Computed values

Calculations on Ba2Si5N8 (Pmn21) with r2SCAN shifted to the HSE06 gap yield an optical absorption edge at 1 μm⁻¹ (direct transitions only) of 4.49 eV, a theoretical offset of the absorption onset above the band gap of 0.37 eV, an optical absorption edge at 10 μm⁻¹ (direct transitions only) of 5.20 eV, an α at 589 nm (direct transitions only) of 0.00 per μm and a maximum theoretical PV efficiency for a 0.5-micrometer-thick absorber (direct absorption only) of 0.0 %. With r2SCAN, we obtain for NbRhGa (P63/mmc) a bulk elastic modulus of 205 GPa. Calculations on Ga6Cr4Se15 (Cm) with r2SCAN yield a m_h* (3° from a) of 0.93 m₀, a hole effective mass along the b axis of 3.1 m₀ and a hole effective mass at 3° from the c* axis of 8.6 m₀. Calculations on CsLiSnSe2 (C2/m) with r2SCAN + SOC yield a SOC-induced valence-band spin splitting of 0.00 meV, a linear spin-splitting coefficient for holes of 0.00 eV Å, a SOC-induced conduction-band spin splitting of 0.00 meV and a conduction band spin splitting parameter α_c of 0.00 eV Å. With r2SCAN, we obtain for Na3Ag2HP4O14 (P-1) an EFG V_zz (Ag) of -5.76 ×10²¹ V/m², a quadrupole asymmetry parameter for silver of 0.61, an EFG V_zz (H) of 0.52 ×10²¹ V/m², a quadrupole asymmetry parameter for hydrogen of 0.68, a modulus of the hydrogen nuclear quadrupole coupling e²Qq/h of 0.036 MHz and a maximum hydrogen nuclear quadrupole resonance (NQR) frequency of 0.033 MHz. Calculations on Na3Ho3HfS8 (R-3m) with HSE06 (remark: 4f levels left out) yield a theoretical smallest direct band-gap energy E_g,dir of 2.86 eV, a theoretical E_g (with SOC) of 2.79 eV and a theoretical smallest same-k valence-to-conduction gap with SOC of 2.79 eV. With r2SCAN, we obtain for PdAgAu (C2/m) a nearest-neighbour bond length d(Pd–Au) of 2.82 Å and an Ag–Ag nearest-neighbor distance of 2.83 Å. Calculations on W2AlSi (P4mm) with r2SCAN yield a total DOS at the Fermi energy calculated with SOC of 0.28 per eV per atom and an atomisation energy per atom including spin-orbit effects of 6.00 eV/atom.